Simulation summary

Compound	Case	Theory	Remark	Result
sapphire (alumina)	substitutional yttrium impurity at the aluminum site, charge +1, spin 1/2, about C1 symmetry, nucleus: O with 4 Al at 1.84 to 1.98 Å, 2.71 Å from the atom with the most spin	HSE06	-	isotropic ¹⁷O hyperfine coupling a -3.34 MHz; axial ¹⁷O hyperfine coupling b (A∥ = a + 2b) -5.28 MHz; quadrupole coupling eQVzz/h of ¹⁷O 2.24 MHz; field-gradient asymmetry η 0.57; net spin on the atom (in its Voronoi cell) 0.028 electrons; net s spin on the atom (in its PAW sphere) 0.001 electrons
gas-phase dissociative ionization e⁻ + InMe2(OH) → InMe2 + OH⁺ + 2 e⁻	-	CCSD(T)//ωB97X-D3(BJ)	not checked against measurements	thermochemical threshold energy at 0 K 16.97 eV
Ni-substituted Rh(100) (one host atom replaced in the top layer)	-	RPBE on rescaled rev-vdW-DF2 geometries	the same calculation in rev-vdW-DF2 missed its lab check on pure metals; run without spin, though it may be magnetic	substitution energy (Ni taken from ferromagnetic solid Ni, Rh returned to solid Rh) -0.01 eV; segregation energy (from the like site 3.7 Å deep, negative if this site is favored) -0.22 eV
C54 TiSi₂ with P substituted on Ti sites at the (131) twin boundary	area per solute 0.73 nm², axis convention a < b < c	RPBE	not checked against measurements	segregation energy from a substitutional site in bulk TiSi2 (negative if bound) (most stable site) -1.06 eV